Computed values

elementary step COOH* + * → CO* + OH* on Mo(321) / harmonic transition-state theory on rev-vdW-DF2 (remark: this method missed its lab check on barriers) / log10 k_f(200 °C) in s⁻¹: 8.5 / log10 k_f(300 °C) in s⁻¹: 9.3 / log10 k_f(400 °C) in s⁻¹: 9.9 / log10 k_b (s⁻¹ per site, unit coverages) at 300 °C: -6.3
*CH2NH2 → *CHNH2 + *H on the Al/Sc-terminated Al3Sc(111) facet / harmonic transition-state theory on optB88-vdW//rev-vdW-DF2 (remark: the same calculation in rev-vdW-DF2 missed its lab check on barriers) / log10 k_f(200 °C) in s⁻¹: 2.1 / log10 k_f(300 °C) in s⁻¹: 4.0 / log10 k_f(400 °C) in s⁻¹: 5.3 / log10 k_b (s⁻¹ per site, unit coverages) at 300 °C: 1.3